compound; symmetry; case; functional; remark; result
CdRbCl3; Pm-3m, #221; in the RbMnCl3 lattice; GGA-PBEsol; -; "G_H 20.96 GPa; E_VRH 56.81 GPa; elastic tensor component C11 121.5 GPa; elastic tensor component C12 37.43 GPa; elastic tensor component C44 12.63 GPa; ν_VRH 0.355"
NiPtCo6; C2/m, #12; -; PET-OMat-S (machine-learned potential); -; "G_H 88.39 GPa; E_VRH 224.9 GPa; ν_VRH 0.272; longitudinal sound speed in the polycrystalline material 5.081 km s⁻¹; transverse acoustic velocity v_T in polycrystalline form 2.843 km s⁻¹; Debye temperature from elastic constants 417.1 K"
NbTi2Sb; P4/mmm, #123; -; PET-OMat-S (machine-learned potential); -; "G_H 55.48 GPa; E_VRH 144.9 GPa; elastic tensor component C11 182.7 GPa; elastic tensor component C12 103.7 GPa; elastic tensor component C13 74.92 GPa; elastic tensor component C33 248.7 GPa"
ZnCuRhMg; Pmmm, #47; -; SevenNet-l3i5 (machine-learned potential); -; "G_H 40.06 GPa; E_VRH 108.1 GPa; ν_VRH 0.349; longitudinal sound speed in the polycrystalline material 4.825 km s⁻¹; transverse acoustic velocity v_T in polycrystalline form 2.326 km s⁻¹; Debye temperature from elastic constants 320.3 K"
Ge2HfSiO8; Pmmm, #47; in the Ge2TiSiO8 lattice; MACE-MPA-0+D3(BJ) (machine-learned potential); -; "G_H 129.6 GPa; E_VRH 340.0 GPa; ν_VRH 0.311; longitudinal sound speed in the polycrystalline material 8.162 km s⁻¹; transverse acoustic velocity v_T in polycrystalline form 4.272 km s⁻¹; Debye temperature from elastic constants 675.4 K"
CoNi4Ag3; P4mm; -; PET-OMat-S (machine-learned potential); -; "G_H 48.28 GPa; E_VRH 129.5 GPa; ν_VRH 0.341; longitudinal sound speed in the polycrystalline material 4.578 km s⁻¹; transverse acoustic velocity v_T in polycrystalline form 2.247 km s⁻¹; Debye temperature from elastic constants 316.3 K"
Cd3PbTe4; Pm-3m; -; PET-MAD-S 1.6 (machine-learned potential); -; "G_H 24.31 GPa; E_VRH 61.98 GPa; elastic tensor component C11 90.85 GPa; elastic tensor component C12 23.40 GPa; elastic tensor component C44 19.48 GPa; ν_VRH 0.275"
Ag3Mn; I4/mmm, #139; -; MACE-MPA-0 (machine-learned potential); not the ground state; "G_H 30.25 GPa; E_VRH 81.42 GPa; elastic tensor component C11 107.5 GPa; elastic tensor component C12 75.15 GPa; elastic tensor component C13 79.32 GPa; elastic tensor component C33 110.7 GPa"
TaNb2Co2Al7; Cm; -; SevenNet-0 (machine-learned potential); -; "G_H 34.62 GPa; E_VRH 96.75 GPa; ν_VRH 0.397; longitudinal sound speed in the polycrystalline material 5.755 km s⁻¹; transverse acoustic velocity v_T in polycrystalline form 2.375 km s⁻¹; Debye temperature from elastic constants 323.1 K"
Ni2MnPt2Fe2; C2/m, #12; -; PET-OMat-S (machine-learned potential); -; "G_H 124.6 GPa; E_VRH 338.8 GPa; ν_VRH 0.360; longitudinal sound speed in the polycrystalline material 6.517 km s⁻¹; transverse acoustic velocity v_T in polycrystalline form 3.051 km s⁻¹; Debye temperature from elastic constants 447.3 K"
SnTi2; P63/mmc, #194; -; MACE-MPA-0 (machine-learned potential); -; "G_H 65.56 GPa; E_VRH 169.7 GPa; elastic tensor component C11 245.8 GPa; elastic tensor component C12 131.3 GPa; elastic tensor component C13 52.23 GPa; elastic tensor component C33 278.1 GPa"
MgZn3Se4; P-43m; -; PET-OMAD-S (machine-learned potential); -; "G_H 23.50 GPa; E_VRH 62.00 GPa; elastic tensor component C11 76.67 GPa; elastic tensor component C12 47.24 GPa; elastic tensor component C44 32.17 GPa; ν_VRH 0.319"
PoBiBr; P3m1, #156; -; vdW-DF-cx; -; "G_H 16.40 GPa; E_VRH 42.18 GPa; elastic tensor component C11 60.40 GPa; elastic tensor component C12 18.53 GPa; elastic tensor component C13 24.18 GPa"
Al3Sc2SiGe; P-1, #2; P-1 ordered phase, 100% dissimilar pairs; SevenNet-l3i5 (machine-learned potential); -; "G_H 36.28 GPa; E_VRH 95.40 GPa; largest normal-mode wavenumber at the simulation cell's Brillouin-zone center 357.5 1/cm; relative energy vs. Cm ordering -0.035 meV/atom; ν_VRH 0.315; longitudinal sound speed in the polycrystalline material 6.047 km s⁻¹"
Mo4Ta2C3; C2/m, #12; C2/m ordered phase, 50% dissimilar pairs; PET-OMat-S (machine-learned potential); -; "G_H 124.2 GPa; E_VRH 320.3 GPa; ν_VRH 0.289; longitudinal sound speed in the polycrystalline material 6.154 km s⁻¹; transverse acoustic velocity v_T in polycrystalline form 3.352 km s⁻¹; Debye temperature from elastic constants 472.9 K"
Ni5Fe; Cmmm, #65; -; PET-OMat-S (machine-learned potential); -; "G_H 97.44 GPa; E_VRH 248.6 GPa; ν_VRH 0.276; longitudinal sound speed in the polycrystalline material 5.959 km s⁻¹; transverse acoustic velocity v_T in polycrystalline form 3.316 km s⁻¹; Debye temperature from elastic constants 495.7 K"
ordered Si0.5Ge0.5; P-4m2, #115; -; GFN1-xTB (tight binding); -; "G_H 38.98 GPa; E_VRH 100.0 GPa; elastic tensor component C11 135.1 GPa; elastic tensor component C12 39.36 GPa; elastic tensor component C13 57.52 GPa; elastic tensor component C33 113.9 GPa"
NiPdHf2Si4; Pm, #6; -; PET-OMat-S (machine-learned potential); -; "G_H 50.39 GPa; E_VRH 134.5 GPa; ν_VRH 0.334; longitudinal sound speed in the polycrystalline material 4.917 km s⁻¹; transverse acoustic velocity v_T in polycrystalline form 2.453 km s⁻¹; Debye temperature from elastic constants 327.0 K"
OsIn2; Fddd; -; r²SCAN; -; "G_H 56.77 GPa; E_VRH 150.9 GPa; ν_VRH 0.330; longitudinal sound speed in the polycrystalline material 4.202 km s⁻¹; transverse acoustic velocity v_T in polycrystalline form 2.119 km s⁻¹"
Zn4O3Te; I-42m, #121; -; SG4; -; "G_H 27.36 GPa; E_VRH 75.35 GPa; elastic tensor component C11 148.7 GPa; elastic tensor component C12 97.06 GPa; elastic tensor component C13 93.46 GPa; elastic tensor component C33 97.28 GPa"
CdCs2F4; I4/mmm, #139; in the Cs2MnF4 lattice; GGA-PBEsol; -; "G_H 15.47 GPa; E_VRH 42.64 GPa; elastic tensor component C11 109.8 GPa; elastic tensor component C12 37.70 GPa; elastic tensor component C13 35.88 GPa; elastic tensor component C33 87.67 GPa"
Hg2GeSe4; I-42m, #121; -; PET-OMAD-S (machine-learned potential); -; "G_H 11.84 GPa; E_VRH 30.91 GPa; elastic tensor component C11 36.99 GPa; elastic tensor component C12 15.12 GPa; elastic tensor component C13 24.95 GPa; elastic tensor component C33 39.83 GPa"
Pt3NiSrS5O3; Cm, #8; -; PET-OMat-S (machine-learned potential); -; "G_H 23.45 GPa; E_VRH 60.61 GPa; ν_VRH 0.292; longitudinal sound speed in the polycrystalline material 3.707 km s⁻¹; transverse acoustic velocity v_T in polycrystalline form 2.008 km s⁻¹; Debye temperature from elastic constants 243.2 K"
Ga2MnV3C2; P-6m2, #187; -; PET-OMat-S (machine-learned potential); -; "G_H 109.7 GPa; E_VRH 267.4 GPa; largest normal-mode wavenumber at the simulation cell's Brillouin-zone center 680.4 1/cm; relative energy vs. P3m1 ordering 0.525 meV/atom; ν_VRH 0.219; longitudinal sound speed in the polycrystalline material 6.829 km s⁻¹"